compound	system	functional	remark	post-reaction slab LUMO (vs. vacuum, any volatile product removed) [eV]
Si(100)-(2×1) with a monolayer of hydrogen (one H on every dimerized Si)	reaction Si-H* + Ge2H6 → Si-GeH3* + GeH4 (ligand exchange on a hydrogen-ended surface; GeH3 = germyl), 1.18 nm² cell	HSE06-D3(BJ)//r²SCAN+rVV10	its k-points omit Γ, so the gap may be too wide	-3.56